Simulation summary

At the revPBE+D3 level, cesium chromium oxide (Cs2CrO4) [#62] shows a computed minimum direct band gap of 3.12 eV.

According to r²SCANh, cyanospinel K2Cd(CN)4 has a computed minimum direct band gap of 7.49 eV.

Measurements on ZnGa2Se4 (I-4) find a band gap of 2.2 eV (defect chalcopyrite, 298 K, approximate). According to LC-ωPBE, defect chalcopyrite ZnGa2Se4 (r2SCAN-optimized structure) has a computed minimum direct band gap of 7.05 eV.

According to GLLB-SC, Na2Zn3(SeO3)4 [#15] (r2SCAN-optimized structure) has a computed minimum direct band gap of 6.04 eV.